Simulation summary

Sr$_5$LaAlHf$_3$Ge$_2$O$_{18}$ (001) (P2$_1$/m) (against: GaN) was studied in band alignment (HSE06, as a correction to r²SCAN) (remark: from the mean of two faces 1.3 eV apart; about 0.3 eV more on a face of like energy), where its barrier for holes from GaN by HSE06 equals -0.85 eV and its limiting barrier from GaN by HSE06 equals -0.85 eV.